Calculated properties

Q: What does GFN1-xTB (tight binding) give for SnGeSi6 in I-4 (-1.2% biaxial strain in the (100) plane)?
A: The ΔE vs. the undeformed cell is 2.582 meV per atom and the average in-plane normal stress (+ tensile, − compressive) is -1.497 GPa.

Task: estimate the rSCAN result for SbAlO3 in R3m.
Answer: volume per atom 11.3 Å³/atom

Task: estimate the DFT (r2SCAN) result for Re2Ag in Fmmm.
Answer: volume per atom 15.8 Å³/atom

Q: What does revTPSS give for Ac2HfN2O2 in I4/mmm (remark: doubtful)?
A: The hole effective mass (harmonic mean over directions) is 0.353 m₀.

Q: What does TASK give for ferroelectric lithium tantalate (+2% uniaxial strain along [1-100]) (remark: doubtful)?
A: The electron effective mass is 0.92 m₀.

Task: estimate the DFT (r2SCAN) result for VRuPd2 in P4/mmm.
Answer: K0 244 GPa

Task: estimate the DFT (PBEsol) result for WSiC2 in P6_3mc.
Answer: volume per atom 11.5 Å³/atom

Task: estimate the MS2 result for GeH2I2 in C2/m.
Answer: theoretical bandgap energy 2.36 eV

Q: What does optB86b-vdW give for Cu4CdSnS6 in P2/m?
A: The N(E) within ~0.4 eV of EF is 0.437 states/eV per atom.

Q: What does PET-MAD-S 1.6 (machine-learned potential) give for Zr6N6TeS2 in P-31m?
A: The elastic constant C44 is 84.61 GPa, the VRH Poisson's ratio is 0.285, the polycrystalline longitudinal elastic wave velocity vl is 6.406 km s⁻¹, the shear sound speed (polycrystalline) is 3.513 km s⁻¹ and the Debye temperature (elastic) is 468.9 K.

Task: estimate the vdW-DF-cx result for SrFeRhAs2 in F222 (I-4m2 order).
Answer: N(E) within ~0.4 eV of EF 0.564 states/eV per atom

Task: estimate the MACE-MPA-0 (machine-learned potential) result for Na2CoNiO4 in C2/m.
Answer: Voigt–Reuss–Hill shear modulus 61.18 GPa, Hill Young's modulus EH 154.2 GPa, VRH Poisson's ratio 0.260, polycrystalline longitudinal elastic wave velocity vl 6.393 km s⁻¹, shear sound speed (polycrystalline) 3.641 km s⁻¹ and Debye temperature (elastic) 554.9 K

Task: estimate the DFT (r2SCAN) result for Cu2InAlO4 in P2/m.
Answer: enthalpy of formation -1.78 eV atom⁻¹

Q: What does DFT (r2SCAN) give for Re2Co3Zn in P-3m1?
A: The enthalpy of formation is 0.14 eV atom⁻¹.

Q: What does DFT (PBEsol) give for Ba2HfO4 in I4/mmm (-0.5% biaxial strain in the (110) plane)?
A: The volume per atom is 16.2 Å³/atom.

Q: What does DFT (r2SCAN) give for RhCoPtAl in Pmmm (spins parallel) (remark: doubtful: it relaxed to a cell whose proportions differ from the given one's by over 8%)?
A: The volume per atom is 13.5 Å³/atom.

Task: estimate the hybrid DFT (HSE06) result for Pr2Fe2O3Se2 in I4/mmm (-3% biaxial strain in the (001) plane) (remark: doubtful).
Answer: theoretical bandgap energy 0.67 eV

Q: What does PET-OMat-S (machine-learned potential) give for HfIr7 in Fm-3m (remark: without LO-TO splitting)?
A: The highest Γ-point phonon frequency is 196 cm⁻¹.

Task: estimate the DFT (r2SCAN) result for Nb2Ti3V4 in P-3m1 (remark: doubtful).
Answer: mean distance to the closest neighbouring atom 2.370 Å and shortest V–X distance (X in the first shell) 2.173 Å

Task: estimate the SCAN result for Cs2PdHg2Cl8 in C2/m (remark: doubtful: it includes the strain energy of another functional's geometry).
Answer: enthalpy of formation -1.28 eV atom⁻¹

Q: What does DFT-LDA give for GaBiS2 in R-3m?
A: The enthalpy of formation is -0.48 eV atom⁻¹.

Q: What does DFT (r2SCAN) give for plutonium monoselenide (PuSe) in Pm-3m?
A: The enthalpy of formation is -1.86 eV atom⁻¹.

Q: What does DFT (r2SCAN) give for In3Ga4P3As4 in R3m (remark: doubtful: the gap is so narrow that the bands may be inverted)?
A: The electron effective mass is 0.05 m₀.

Q: What does DFT (PBEsol) give for pyrochlore Y2Mo2O7 (-1% biaxial strain in the (001) plane)?
A: The N(E) within ~0.4 eV of EF is 0.312 states/eV per atom, the near-EF spin polarization is 77.70 %, the largest atomic spin magnetic moment is 1.680 Bohr magnetons, the ΔE vs. the undeformed cell is 2.794 meV per atom and the average in-plane normal stress (+ tensile, − compressive) is -3.446 GPa.

Q: What does DFT (PBEsol) give for HfZr4Zn5 in P4/mmm?
A: The volume per atom is 17.7 Å³/atom.

Task: estimate the r2SCAN+D3(BJ) result for C8H10N2 in P21/c.
Answer: hole effective mass (harmonic mean over directions) 1.645 m₀

Q: What does DFT (PBEsol) give for CsAg2CdF5 in Immm?
A: The volume per atom is 17.4 Å³/atom.

Task: estimate the DFT (r2SCAN) result for Sn4Ge2Se3Te3 in P2/m.
Answer: shortest Sn–X distance (X in the first shell) 2.992 Å and maximum distance from Sn to its first-shell neighbors 3.170 Å

Q: What does hybrid DFT (HSE06) give for Cs2TiF2I4 in C2/m?
A: The theoretical bandgap energy is 1.93 eV.

Q: What does hybrid DFT (HSE06) give for WNi7 in Fm-3m (+1.6% uniaxial strain along [111])?
A: The N(E) within ~0.2 eV of EF is 0.299 states/eV per atom and the near-EF spin polarization is -51.83 %.

Task: estimate the DFT (PBEsol) result for A15 Ti3Ir in Pm-3n (+2.25% uniaxial strain along [110], other dimensions held).
Answer: ΔE vs. the undeformed cell 4.183 meV per atom and uniaxial tensile stress (negative in compression) 4.063 GPa

Q: What does DFT (r2SCAN) give for In3AlGaP2As3 in Pm (-0.8% uniaxial strain along [001])?
A: The electron effective mass is 0.08 m₀.